As2SO2 (space group C2) by rev-vdW-DF2 (remark: doubtful: the cell and its end members may not have kept one structure) => E$_{mix}$ (ref. As$_{2}$O$_{3}$ and As$_{2}$S$_{3}$, both C2) 62.92 meV/atom
As$_{2}$S$_{2}$O (space group C2) by DFT (LDA) (remark: doubtful: it includes the strain energy of another functional's geometry) => E$_{mix}$ (ref. As$_{2}$O$_{3}$ and As$_{2}$S$_{3}$, both C2) 86.64 meV/atom